{"formula": "one H2O molecule on free-standing graphene with a divacancy whose 4 rim atoms are replaced by O", "case": "at the transition state for passing through", "xc": "r2SCAN+rVV10", "harmonic wavenumber of the guest with the sheet held still (highest mode) [cm-1]": 3949, "harmonic wavenumber of the guest with the sheet held still (2nd highest mode) [cm-1]": 3848, "harmonic wavenumber of the guest with the sheet held still (3rd highest mode) [cm-1]": 1642, "harmonic wavenumber of the guest with the sheet held still (4th highest mode) [cm-1]": 709, "harmonic wavenumber of the guest with the sheet held still (5th highest mode) [cm-1]": 631, "harmonic wavenumber of the guest with the sheet held still (6th highest mode) [cm-1]": 485}
{"formula": "one N2 molecule on free-standing monolayer h-BN with a triangular nine-atom hole (six B and three N) whose 9 rim atoms each carry one H", "case": "at the transition state for permeation", "xc": "r2SCAN+rVV10", "remark": "a lower path may be missing", "harmonic wavenumber of the guest with the sheet held still (highest mode) [cm-1]": 2450, "harmonic wavenumber of the guest with the sheet held still (2nd highest mode) [cm-1]": 124}